Calculated properties

| compound | case | functional | remark | out-of-plane 2D polarization (positive upward) [pC/m] | vacuum-to-vacuum electrostatic potential step (top minus bottom) [V] |
|---|---|---|---|---|---|
| α-In2Se3-type monolayer of GaInSeTe2 with Te-Ga-Se-In-Te stacking from the bottom | relaxed from a polar start, tetrahedral metal below and octahedral metal above | HSE06 on r2SCAN+rVV10 geometries | not checked against measurements | -10.29 | -1.163 |